Computed values

0.50 ML O/Mo(110) in the (2×1) phase (3-fold hollow sites), reaction Hf(NMe2)4 → C8H23HfN4* + H* (by C-H scission, with the H going to the surface's O; Hf(NMe2)4 = tetrakis(dimethylamido)hafnium), 1.12 nm² periodic slab model by RPBE//r2SCAN+rVV10 (remark: r2SCAN+rVV10 missed its lab check on barriers; crowded by its periodic images; other bonds change too; the adsorbed molecule has a nearly broken bond) => activation barrier relative to the adsorbed state 1.35 eV